Calculated properties

CH3I on Co/Si-terminated CoSi2(110) was studied in optB88-vdW//rev-vdW-DF2 (remark: the same calculation in rev-vdW-DF2 missed its lab check on binding energies), where its adsorption Gibbs free energy ΔG_ads(T, p) at T = 200 °C and p = 10 Pa, harmonic approximation equals 0.26 eV, its adsorption Gibbs free energy ΔG_ads(T, p) at T = 300 °C and p = 10 Pa, harmonic approximation equals 0.49 eV and its adsorption Gibbs free energy ΔG_ads(T, p) at T = 400 °C and p = 10 Pa, harmonic approximation equals 0.70 eV. HN(CH3)2 adspecies on the Al termination of CuAl2(001) (theta phase) was studied in optB88-vdW//rev-vdW-DF2 (remark: the same calculation in rev-vdW-DF2 missed its lab check on binding energies), where its adsorption Gibbs free energy ΔG_ads(T, p) at T = 200 °C and p = 10 Pa, harmonic approximation equals 0.05 eV, its adsorption Gibbs free energy ΔG_ads(T, p) at T = 300 °C and p = 10 Pa, harmonic approximation equals 0.30 eV and its adsorption Gibbs free energy ΔG_ads(T, p) at T = 400 °C and p = 10 Pa, harmonic approximation equals 0.55 eV. Within RPBE//rev-vdW-DF2, AlH3 adsorbed on the Mo(110) surface (remark: the same calculation in rev-vdW-DF2 missed its lab check on binding energies; some starts fell apart, so it may be short-lived) is found to have an adsorption Gibbs free energy ΔG_ads(T, p) at T = 200 °C and p = 10 Pa, harmonic approximation of -1.52 eV, an adsorption Gibbs free energy ΔG_ads(T, p) at T = 300 °C and p = 10 Pa, harmonic approximation of -1.28 eV and an adsorption Gibbs free energy ΔG_ads(T, p) at T = 400 °C and p = 10 Pa, harmonic approximation of -1.05 eV. SiI3N(C(CH3)(NCH(CH3)2))(CH(CH3)2)* on Co/Si-terminated CoSi(100) was studied in optB88-vdW//rev-vdW-DF2 (remark: the same calculation in rev-vdW-DF2 missed its lab check on binding energies; an adsorbate has partly split; a lower, chelated state may have been missed), where its adsorption Gibbs free energy ΔG_ads(T, p) at T = 200 °C and p = 10 Pa, harmonic approximation equals -1.16 eV, its adsorption Gibbs free energy ΔG_ads(T, p) at T = 300 °C and p = 10 Pa, harmonic approximation equals -0.85 eV and its adsorption Gibbs free energy ΔG_ads(T, p) at T = 400 °C and p = 10 Pa, harmonic approximation equals -0.55 eV. SiHI3 surface species on a Mo5Si3(110) slab with silicon termination was studied in optB88-vdW//rev-vdW-DF2 (remark: the same calculation in rev-vdW-DF2 missed its lab check on binding energies), where its adsorption Gibbs free energy ΔG_ads(T, p) at T = 200 °C and p = 10 Pa, harmonic approximation equals 0.42 eV, its adsorption Gibbs free energy ΔG_ads(T, p) at T = 300 °C and p = 10 Pa, harmonic approximation equals 0.69 eV and its adsorption Gibbs free energy ΔG_ads(T, p) at T = 400 °C and p = 10 Pa, harmonic approximation equals 0.96 eV. Within optB88-vdW//rev-vdW-DF2, CH3I on tetragonal MoSi2(112) with Si termination (remark: the same calculation in rev-vdW-DF2 missed its lab check on binding energies) is found to have an adsorption Gibbs free energy ΔG_ads(T, p) at T = 200 °C and p = 10 Pa, harmonic approximation of 0.52 eV, an adsorption Gibbs free energy ΔG_ads(T, p) at T = 300 °C and p = 10 Pa, harmonic approximation of 0.73 eV and an adsorption Gibbs free energy ΔG_ads(T, p) at T = 400 °C and p = 10 Pa, harmonic approximation of 0.94 eV. IrCl(CO)3 adsorbed on the Ir(111) surface was studied in r2SCAN+rVV10//rev-vdW-DF2 (remark: the same calculation in rev-vdW-DF2 missed its lab check on binding energies), where its adsorption Gibbs free energy ΔG_ads(T, p) at T = 200 °C and p = 10 Pa, harmonic approximation equals -2.52 eV, its adsorption Gibbs free energy ΔG_ads(T, p) at T = 300 °C and p = 10 Pa, harmonic approximation equals -2.23 eV and its adsorption Gibbs free energy ΔG_ads(T, p) at T = 400 °C and p = 10 Pa, harmonic approximation equals -1.95 eV. Within rev-vdW-DF2, SiClF3 surface species on a NiSi2(111) slab with silicon termination (remark: this method missed its lab check on binding energies) is found to have an adsorption Gibbs free energy ΔG_ads(T, p) at T = 200 °C and p = 10 Pa, harmonic approximation of 0.90 eV, an adsorption Gibbs free energy ΔG_ads(T, p) at T = 300 °C and p = 10 Pa, harmonic approximation of 1.13 eV and an adsorption Gibbs free energy ΔG_ads(T, p) at T = 400 °C and p = 10 Pa, harmonic approximation of 1.35 eV. Within r2SCAN+rVV10//rev-vdW-DF2, I2 adsorbed on Si-terminated IrSi(011) (axes b < a < c) (remark: the same calculation in rev-vdW-DF2 missed its lab check on binding energies; some starts fell apart, so it may be short-lived) is found to have an adsorption Gibbs free energy ΔG_ads(T, p) at T = 200 °C and p = 10 Pa, harmonic approximation of -0.16 eV, an adsorption Gibbs free energy ΔG_ads(T, p) at T = 300 °C and p = 10 Pa, harmonic approximation of 0.07 eV and an adsorption Gibbs free energy ΔG_ads(T, p) at T = 400 °C and p = 10 Pa, harmonic approximation of 0.30 eV. Within rev-vdW-DF2, Si3H8 on Si-terminated MnP-type RhSi(011), axes b < a < c (remark: this method missed its lab check on binding energies; some starts fell apart, so it may be short-lived) is found to have an adsorption Gibbs free energy ΔG_ads(T, p) at T = 200 °C and p = 10 Pa, harmonic approximation of 0.30 eV, an adsorption Gibbs free energy ΔG_ads(T, p) at T = 300 °C and p = 10 Pa, harmonic approximation of 0.61 eV and an adsorption Gibbs free energy ΔG_ads(T, p) at T = 400 °C and p = 10 Pa, harmonic approximation of 0.91 eV. SiH3F surface species on a Mo3Si(110) slab with silicon termination was studied in RPBE//rev-vdW-DF2 (remark: the same calculation in rev-vdW-DF2 missed its lab check on binding energies), where its adsorption Gibbs free energy ΔG_ads(T, p) at T = 200 °C and p = 10 Pa, harmonic approximation equals 0.27 eV, its adsorption Gibbs free energy ΔG_ads(T, p) at T = 300 °C and p = 10 Pa, harmonic approximation equals 0.53 eV and its adsorption Gibbs free energy ΔG_ads(T, p) at T = 400 °C and p = 10 Pa, harmonic approximation equals 0.78 eV. Within r2SCAN+rVV10//rev-vdW-DF2, PF3 on Al/Rh-terminated RhAl(110) (remark: the same calculation in rev-vdW-DF2 missed its lab check on binding energies) is found to have an adsorption Gibbs free energy ΔG_ads(T, p) at T = 200 °C and p = 10 Pa, harmonic approximation of -0.87 eV, an adsorption Gibbs free energy ΔG_ads(T, p) at T = 300 °C and p = 10 Pa, harmonic approximation of -0.62 eV and an adsorption Gibbs free energy ΔG_ads(T, p) at T = 400 °C and p = 10 Pa, harmonic approximation of -0.37 eV. AlH(CH3)2 adsorbed on Al-terminated γ-TiAl(110) was studied in r2SCAN+rVV10//rev-vdW-DF2 (remark: the same calculation in rev-vdW-DF2 missed its lab check on binding energies; the slab's lower magnetic state isn't used), where its adsorption Gibbs free energy ΔG_ads(T, p) at T = 200 °C and p = 10 Pa, harmonic approximation equals -0.46 eV, its adsorption Gibbs free energy ΔG_ads(T, p) at T = 300 °C and p = 10 Pa, harmonic approximation equals -0.18 eV and its adsorption Gibbs free energy ΔG_ads(T, p) at T = 400 °C and p = 10 Pa, harmonic approximation equals 0.09 eV. Within r2SCAN+rVV10//rev-vdW-DF2, CH3CHO surface species on a RuAl(100) slab with aluminum termination (remark: the same calculation in rev-vdW-DF2 missed its lab check on binding energies) is found to have an adsorption Gibbs free energy ΔG_ads(T, p) at T = 200 °C and p = 10 Pa, harmonic approximation of -0.27 eV, an adsorption Gibbs free energy ΔG_ads(T, p) at T = 300 °C and p = 10 Pa, harmonic approximation of 0.00 eV and an adsorption Gibbs free energy ΔG_ads(T, p) at T = 400 °C and p = 10 Pa, harmonic approximation of 0.26 eV. adsorbed Ti(CH3)Cl3 on the Si termination of C49-TiSi2(021) (indexed with a < c < b) was studied in optB88-vdW//rev-vdW-DF2 (remark: the same calculation in rev-vdW-DF2 missed its lab check on binding energies), where its adsorption Gibbs free energy ΔG_ads(T, p) at T = 200 °C and p = 10 Pa, harmonic approximation equals 0.65 eV, its adsorption Gibbs free energy ΔG_ads(T, p) at T = 300 °C and p = 10 Pa, harmonic approximation equals 0.89 eV and its adsorption Gibbs free energy ΔG_ads(T, p) at T = 400 °C and p = 10 Pa, harmonic approximation equals 1.13 eV. cyclo[C(CHCH3)CHCHCHCH]* on Ru(0001) was studied in optB88-vdW//rev-vdW-DF2 (remark: the same calculation in rev-vdW-DF2 missed its lab check on binding energies), where its adsorption Gibbs free energy ΔG_ads(T, p) at T = 200 °C and p = 10 Pa, harmonic approximation equals -2.14 eV, its adsorption Gibbs free energy ΔG_ads(T, p) at T = 300 °C and p = 10 Pa, harmonic approximation equals -1.84 eV and its adsorption Gibbs free energy ΔG_ads(T, p) at T = 400 °C and p = 10 Pa, harmonic approximation equals -1.55 eV. Within RPBE//rev-vdW-DF2, BHF2 adsorbed on the W(110) surface (remark: the same calculation in rev-vdW-DF2 missed its lab check on binding energies) is found to have an adsorption Gibbs free energy ΔG_ads(T, p) at T = 200 °C and p = 10 Pa, harmonic approximation of 0.63 eV, an adsorption Gibbs free energy ΔG_ads(T, p) at T = 300 °C and p = 10 Pa, harmonic approximation of 0.89 eV and an adsorption Gibbs free energy ΔG_ads(T, p) at T = 400 °C and p = 10 Pa, harmonic approximation of 1.14 eV. C2H2 adsorbed on the Ni(111) surface was studied in RPBE//rev-vdW-DF2 (remark: the same calculation in rev-vdW-DF2 missed its lab check on binding energies), where its adsorption Gibbs free energy ΔG_ads(T, p) at T = 200 °C and p = 10 Pa, harmonic approximation equals -0.76 eV, its adsorption Gibbs free energy ΔG_ads(T, p) at T = 300 °C and p = 10 Pa, harmonic approximation equals -0.51 eV and its adsorption Gibbs free energy ΔG_ads(T, p) at T = 400 °C and p = 10 Pa, harmonic approximation equals -0.25 eV. Al(N(CH3)2)2Cp adsorbed on Al/Ir-terminated IrAl(110) was studied in RPBE//rev-vdW-DF2 (remark: the same calculation in rev-vdW-DF2 missed its lab check on binding energies), where its adsorption Gibbs free energy ΔG_ads(T, p) at T = 200 °C and p = 10 Pa, harmonic approximation equals 0.42 eV, its adsorption Gibbs free energy ΔG_ads(T, p) at T = 300 °C and p = 10 Pa, harmonic approximation equals 0.78 eV and its adsorption Gibbs free energy ΔG_ads(T, p) at T = 400 °C and p = 10 Pa, harmonic approximation equals 1.13 eV. Within rev-vdW-DF2, CH3NH2 on a NiSi(010) surface terminated by both Ni and Si atoms (indexed with b < a < c) (remark: this method missed its lab check on binding energies) is found to have an adsorption Gibbs free energy ΔG_ads(T, p) at T = 200 °C and p = 10 Pa, harmonic approximation of -0.15 eV, an adsorption Gibbs free energy ΔG_ads(T, p) at T = 300 °C and p = 10 Pa, harmonic approximation of 0.10 eV and an adsorption Gibbs free energy ΔG_ads(T, p) at T = 400 °C and p = 10 Pa, harmonic approximation of 0.35 eV. Within r2SCAN+rVV10//rev-vdW-DF2, TaBr4 adsorbed on Al-terminated Al3Ta(110) (remark: the same calculation in rev-vdW-DF2 missed its lab check on binding energies) is found to have an adsorption Gibbs free energy ΔG_ads(T, p) at T = 200 °C and p = 10 Pa, harmonic approximation of -1.90 eV, an adsorption Gibbs free energy ΔG_ads(T, p) at T = 300 °C and p = 10 Pa, harmonic approximation of -1.61 eV and an adsorption Gibbs free energy ΔG_ads(T, p) at T = 400 °C and p = 10 Pa, harmonic approximation of -1.32 eV. Within optB88-vdW//rev-vdW-DF2, C2H4 surface species on a NbSi2(10-12) slab with silicon termination (remark: the same calculation in rev-vdW-DF2 missed its lab check on binding energies) is found to have an adsorption Gibbs free energy ΔG_ads(T, p) at T = 200 °C and p = 10 Pa, harmonic approximation of 0.17 eV, an adsorption Gibbs free energy ΔG_ads(T, p) at T = 300 °C and p = 10 Pa, harmonic approximation of 0.43 eV and an adsorption Gibbs free energy ΔG_ads(T, p) at T = 400 °C and p = 10 Pa, harmonic approximation of 0.69 eV. Si(CH3)3(OC(CH3)(CHC(CH3)(O))) on Co(0001) was studied in rev-vdW-DF2 (remark: this method missed its lab check on binding energies), where its adsorption Gibbs free energy ΔG_ads(T, p) at T = 200 °C and p = 10 Pa, harmonic approximation equals -0.32 eV, its adsorption Gibbs free energy ΔG_ads(T, p) at T = 300 °C and p = 10 Pa, harmonic approximation equals 0.02 eV and its adsorption Gibbs free energy ΔG_ads(T, p) at T = 400 °C and p = 10 Pa, harmonic approximation equals 0.36 eV. Al(CH3)ClF adsorbed on Al-terminated Al3Ti(110) was studied in optB88-vdW//rev-vdW-DF2 (remark: the same calculation in rev-vdW-DF2 missed its lab check on binding energies), where its adsorption Gibbs free energy ΔG_ads(T, p) at T = 200 °C and p = 10 Pa, harmonic approximation equals -0.48 eV, its adsorption Gibbs free energy ΔG_ads(T, p) at T = 300 °C and p = 10 Pa, harmonic approximation equals -0.21 eV and its adsorption Gibbs free energy ΔG_ads(T, p) at T = 400 °C and p = 10 Pa, harmonic approximation equals 0.05 eV.